We ran PW91 on the ScGaN2 (11-20) surface (P3m1) (6.7 Å thick film) (remark: doubtful: it includes the strain energy of another functional's geometry) and found that its surface energy is 1.55 J/m2.